According to r2SCAN, CaCu4Ga6 in P-6m2 has a spectral reflectance R(λ) at 450 nm of 71 %, a spectral reflectance R(λ) at 550 nm of 69 %, a spectral reflectance R(λ) at 633 nm of 73 % and a spectral reflectance R(λ) at 650 nm of 73 %.